Simulation summary

| Compound | Symmetry | System | Method | Remark | Result |
|---|---|---|---|---|---|
| Sc₄Co₂Cu | R3̄m, No. 166 | (0001) surface plane, 21.1 Å thick film | DFT (PBEsol) | - | E_surf 1.13 J/m² |
| Zr₃AlC₂ MAX phase | P6₃/mmc, No. 194 | - | SG4 | - | mean density of states in a window of roughly ±0.4 eV centred on E_F 0.321 states/eV per atom |
| K2Li4AsSb | Pmm2 | Ge substituting for Sb, 1 in 4 | r2SCAN meta-GGA | - | net μ_spin per cell 1 μ_B; maximum site-projected spin moment 0.299 μ_B |
| Sc₅TiIn₆ | Immm, No. 71 | (001) surface plane, 13.3 Å thick film | HISS | - | mean density of states in a window of roughly ±0.2 eV centred on E_F 0.379 states/eV per atom; spin polarization P close to the Fermi level 0.13 %; maximum site-projected spin moment 1.687 μ_B |
| HfN | P63/mmc | - | rev-vdW-DF2 | - | mean density of states in a window of roughly ±0.4 eV centred on E_F 0.145 states/eV per atom |
| BaMgAgGe₂ | I4̄m2, No. 119 | indium-for-germanium substitution (InGe), 1 of 18 replaced | HSE06 hybrid DFT | - | substitution energy 0.34 eV |
| Au7AgIn6Sn2 | Pmm2 | neutral Au vacancy (site 2 of 5), 32-atom cell | DFT-LDA | - | mean density of states in a window of roughly ±0.4 eV centred on E_F 0.332 states/eV per atom |
| Pd₃Ga | P6₃/mmc, No. 194 | - | HSE06 hybrid DFT | - | mean density of states in a window of roughly ±0.4 eV centred on E_F 0.465 states/eV per atom; c11 203.0 GPa; c12 153.5 GPa; c13 131.6 GPa; c33 267.1 GPa; c44 -15.34 GPa |
| KMnTe₂ | I4̄m2, No. 119 | (100) surface plane, 6.4 Å thick film | DFT (PBEsol) | - | E_vac − E_F 3.81 eV |
| antiperovskite MgCo₃C | Pm3̄m, No. 221 | - | PBEsol+DMFT | - | maximum PM-phase persistent d-shell moment 0.363 μ_B; largest instantaneous d-shell magnetic moment 1.434 μ_B |
| HfAs | R3m, No. 160 | tantalum-for-hafnium substitution (TaHf) (site 2 of 2), 1 of 14 replaced | HSE06 hybrid DFT | - | substitution energy 1.66 eV |
| Ba₂Pt₃PdGa₄ | C222, No. 21 | neutral platinum on the gallium site (PtGa) (site 2 of 3), 30-atom supercell | HSE12 | - | mean density of states in a window of roughly ±0.4 eV centred on E_F 0.382 states/eV per atom |
| Ni4Fe4CoPd5 | Pm | - | HSE06 hybrid DFT | - | mean density of states in a window of roughly ±0.4 eV centred on E_F 0.411 states/eV per atom; spin polarization P close to the Fermi level -42.65 %; maximum site-projected spin moment 3.364 μ_B |
| NiAgCu₂Al₆ | P3m1, No. 156 | (112̄0) surface plane, 6.2 Å thick film | HSE06 hybrid DFT | doubtful: it includes the strain energy of another functional's geometry | E_surf 1.15 J/m² |
| HfSnPtSe₆ | - | two-dimensional structure | r2SCAN+rVV10 | - | conduction band minimum below the vacuum level 4.83 eV |
| V₂MoRuCN | C2, No. 5 | - | MVS | - | mean density of states in a window of roughly ±0.4 eV centred on E_F 0.619 states/eV per atom |